DFT results

Calculations on the (1 2 0) face of silver metagermanate (Ag$_{2}$GeO$_{3}$) (space group P2$_{1}$2$_{1}$2$_{1}$) with r2SCAN yield an ionization potential of 5.9 eV.
Calculations on the (211) surface of Rh2NbIn (space group Fm-3m) with r2SCAN+rVV10 yield a work function of 4.2 eV.
Calculations on Sn$_{11}$ReO$_{24}$ (space group Pmmm) with HSEsol yield a largest atomic moment of 1.50 μB, a magnetisation of 0.00 T and a lead of parallel spins over the best other order of -6 meV per magnetic atom.
Calculations on Ba4HfSb4 (space group P-43n) with r2SCAN+rVV10 yield a net magnetic moment of 0.0 μB per atom.